| Crystal | Symmetry | System | Theory | Result |
|---|---|---|---|---|
| KI | - | (001) film, about 10 Å thick, with Cs for the outermost K | PBEsol | electron affinity χ 1.0 eV |
| HfZrCN(11$\bar{2}$0) | R3m, no. 160 | 6.5 Å thick film | PBE | E$_{surf}$ 3.0 J/m^2 |